First-principles data

Calculations on Ca2Ni5Zn5 in Cmmm with r2SCAN yield a net magnetic moment μ of 0.0 Bohr magnetons per atom.